Compound	Symmetry	System	Functional	Remark	Result
Ge4SeS3	P-1	I_S, atomically ordered alloy, substitution at the 2i Wyckoff site, 3 neighbouring Ge atoms, average site–Ge distance 2.43 Å	r2SCAN+rVV10	-	Bader charge of the I atom (defect charge +1) -0.33 e
heavily Be-doped InAlP2 (P-4m2) with 3.12% substitution on the Al sublattice (3.4×10²⁰ cm⁻³)	-	ordered alloy, neutral dopants in a periodic supercell, undoped r2SCAN lattice parameters, without SOC	TASK on r2SCAN geometries	the same calculation in HSE06 missed its lab check; the band edge that is followed isn't the host's outermost in this method	theoretical change in the band gap on doping (between the host-like band edges) -0.018 eV
Si	-	Cu_i-Zn_Si, total magnetic moment 2 μB for q = +1 and 1 μB for q = 0	HISS	the spin is unsure; such values missed their lab check	emission width at 0 K (electron capture at charge +1) 0.14 eV
InAlP2	P-4m2	Nb_In	DD-RSH-CAM	-	zero phonon line (electron capture at charge +1) 1.47 eV; relaxation energy (electron capture at charge +1) 0.16 eV; mean phonon energy (electron capture at charge +1) 39 meV; lower bound on the Huang Rhys factor (electron capture at charge +1) 4.0; classical barrier to nonradiative capture (electron capture at charge +1) 2.76 eV; emission peak if radiative (electron capture at charge +1) 1.31 eV
amorphous InGaZnO4 of low density (4.75 g/cm³)	-	H atom (no metal; nearest O at 2.91 and 3.33 Å; H at 0.747 Å) at an O vacancy with two H 3.0 Å away (charge +1; as H2; the missing O was bonded to 1 Ga and 2 Zn; the metals nearest to the vacant site are Ga at 1.8 Å, Zn at 2.6 Å, Zn at 2.8 Å, In at 3.1 Å and Ga at 3.7 Å)	r²SCAN	a learned potential made the glass; the structure isn't a minimum in HSE06; this form is never the stable one in HSE06	net s spin on the atom (in its PAW sphere) 0.001 electrons
BN	F-43m	C on N's site next to O on N's site, charge 0, Cs symmetry, atom: the defect's O, with 4 B as neighbours	r²SCAN	-	on-site force constant (stiffest axis, with all other atoms held) 24.5 eV/Å²; on-site force constant (middle axis, with all other atoms held) 23.3 eV/Å²; on-site force constant (softest axis, with all other atoms held) 20.3 eV/Å²
RuSi	Pm-3m	vacancy-mediated migration of Nb, substitutional on the Ru site, paired with V_Ru	PBEsol on r2SCAN geometries	the same calculation in r2SCAN missed its lab check; may not be converged with the cell's size; an upper bound	activation energy of diffusion at a fixed vacancy concentration 3.41 eV
wurtzite AlN	P63mc	Ir on Al's site, charge -1, 3 unpaired electrons, no free-carrier scattering, 1e20 defects/cm³	PBEsol (partly with r2SCAN force constants) + T-matrix and Boltzmann transport	the same calculation in r2SCAN missed its lab check on dopants that give free carriers; leaves out scattering by the defect's spin or reorientation	mean phonon-defect scattering rate from the mass change alone (2 THz) 11 ns⁻¹; mean phonon-defect scattering rate from the mass change alone (3 THz) 250 ns⁻¹; mean phonon-defect scattering rate from the mass change alone (4 THz) 390 ns⁻¹; mean phonon-defect scattering rate from the mass change alone (6 THz) 70 ns⁻¹; mean phonon-defect scattering rate from the mass change alone (8 THz) 65 ns⁻¹; mean phonon-defect scattering rate from the mass change alone (12 THz) 73 ns⁻¹
ferroelectric Pca2_1 Hf0.5Zr0.5O2(001) film sandwiched between O-terminated RuO2(100) electrodes under short-circuit conditions	-	8 cation planes thick, ordered alloy, rutile RuO2 strained to fit the film, abrupt single-domain model, polarization counted from cubic fluorite, with 1/2 O added and 1/2 H added for each outermost cation at its top interface, polarized toward the top interface	r2SCAN+rVV10	the same calculation in HSE06 missed its lab check; sensitive to spin	electron barrier (interface that the polarization points away from) 3.73 eV; electron barrier (interface that the polarization points toward) 3.87 eV; hole barrier (interface that the polarization points away from) 0.93 eV; hole barrier (interface that the polarization points toward) 0.78 eV
protolytic cleavage of a ligand from GaF3 by (CH3)3CNH2 yielding Ga((CH3)3CNH)F2 and HF in the gas phase	-	-	r2SCAN-D4//ωB97X-D3(BJ)	-	reaction enthalpy at 298 K 21.5 kJ/mol
the transition state of the gas-phase ligand exchange NbH3Cp2 + Zn(C2H5)2 → NbH2(C2H5)Cp2 + ZnH(C2H5)	-	singlet path	ωB97X-D3(BJ)	-	magnitude of the imaginary frequency 308 cm-1; Nb-Zn distance (additional bond between the two reactants) 2.79 Å; Nb-Zn Mayer bond order (additional bond between the two reactants) 0.32; H-Zn distance (additional bond between the two reactants) 2.01 Å; H-Zn Mayer bond order (additional bond between the two reactants) 0.16; total Hirshfeld charge on the first reactant's atoms 0.16 e
surface-hydroxylated m-ZrO2(-111) (4.5 OH_br/nm²)	-	O atom (in C4H13HfN2O; bonded to H and Hf, and to Zr of the surface) of the adsorbed product of the step O-Hf(NMe2)3* + H2O → O-Hf(NMe2)2(OH)* + HNMe2 (earlier: Hf(NMe2)4 binds at O-H and loses NMe2 as HNMe2), adsorption density 0.75 nm⁻²	HSE06 ΔSCF on r2SCAN+rVV10 geometries	not checked against measurements; the product may have lower forms	core-level O 1s binding-energy shift (relative to O bonded to 2 H in gaseous H2O) -3.04 eV